Simulation summary

According to r²SCAN, MgCuAu4 (space group C2/m, monoclinic) has a mean Bader charge on magnesium atoms of 1.65 e, a mean Bader charge on copper atoms of 0.32 e and a mean Bader charge on gold atoms of -0.49 e.
According to r²SCAN, Sr3Zn3Al (space group C2/m, monoclinic) has a mean Bader charge on strontium atoms of 1.25 e, a mean Bader charge on zinc atoms of -1.18 e and a mean Bader charge on aluminum atoms of -0.22 e.
According to r²SCAN+rVV10, C12H8Ag2FeN8 (space group C2/c, monoclinic) has a mean Bader charge on silver atoms of 0.53 e, a mean Bader charge on iron atoms of 1.40 e, a mean Bader charge on carbon atoms of 0.63 e, a mean Bader charge on nitrogen atoms of -1.37 e and a mean Bader charge on hydrogen atoms of 0.12 e.
At the r²SCAN level, Ca6IrZn2 (space group P21/c, monoclinic) shows a mean Bader charge on calcium atoms of 1.16 e, a mean Bader charge on iridium atoms of -2.71 e and a mean Bader charge on zinc atoms of -2.13 e.
According to r²SCAN, Ca3Pt3Tl2Pb (space group Amm2, orthorhombic) has a mean Bader charge on calcium atoms of 1.41 e, a mean Bader charge on platinum atoms of -1.35 e, a mean Bader charge on thallium atoms of -0.10 e and a mean Bader charge on lead atoms of 0.02 e.
According to r²SCAN+rVV10, Y4P3 (space group R-3m) has a mean Bader charge on yttrium atoms of 1.48 e and a mean Bader charge on phosphorus atoms of -1.98 e.
According to r²SCAN+U, La4Mo2O11 (space group P42/n, tetragonal) has a mean Bader charge on lanthanum atoms of 2.19 e, a mean Bader charge on molybdenum atoms of 2.50 e and a mean Bader charge on oxygen atoms of -1.25 e.
At the r²SCAN+rVV10 level, KTlCu2Br4 (space group I222, orthorhombic) shows a mean Bader charge on potassium atoms of 0.85 e, a mean Bader charge on thallium atoms of 0.68 e, a mean Bader charge on copper atoms of 0.45 e and a mean Bader charge on bromine atoms of -0.60 e.
According to r²SCAN, Ag2BiF5 (space group Pnma, orthorhombic) has a mean Bader charge on silver atoms of 0.80 e, a mean Bader charge on bismuth atoms of 2.24 e and a mean Bader charge on fluorine atoms of -0.77 e.
According to r²SCAN+rVV10, CsCeAgSe3 (space group P21/m) has a mean Bader charge on cesium atoms of 0.80 e, a mean Bader charge on silver atoms of 0.22 e, a mean Bader charge on cerium atoms of 1.83 e and a mean Bader charge on selenium atoms of -0.95 e.
According to r²SCAN, CaNi4GeP2 (space group P4/mmm) has a mean Bader charge on calcium atoms of 1.38 e, a mean Bader charge on nickel atoms of -0.02 e, a mean Bader charge on germanium atoms of 0.02 e and a mean Bader charge on phosphorus atoms of -0.67 e.
According to r²SCAN, MgMnAu4 (space group P4/mmm, tetragonal) has a mean Bader charge on magnesium atoms of 1.65 e, a mean Bader charge on manganese atoms of 1.05 e and a mean Bader charge on gold atoms of -0.68 e.
According to r²SCAN, Zn12InAl6 (space group R-3m, rhombohedral) has a mean Bader charge on zinc atoms of -0.40 e, a mean Bader charge on indium atoms of 0.25 e and a mean Bader charge on aluminum atoms of 0.75 e.
At the r²SCAN level, Pt3Zn8 (space group C2/m) shows a mean Bader charge on platinum atoms of -1.06 e and a mean Bader charge on zinc atoms of 0.40 e.
At the r²SCAN+rVV10 level, C14H32Gd2O28 (space group P-1, triclinic) shows a mean Bader charge on gadolinium atoms of 2.30 e, a mean Bader charge on hydrogen atoms of 0.49 e, a mean Bader charge on carbon atoms of 1.04 e and a mean Bader charge on oxygen atoms of -1.25 e.
At the r²SCAN level, Tb2Ti3Si4 (space group P41212, tetragonal) shows a mean Bader charge on terbium atoms of 1.40 e, a mean Bader charge on titanium atoms of 1.21 e and a mean Bader charge on silicon atoms of -1.61 e.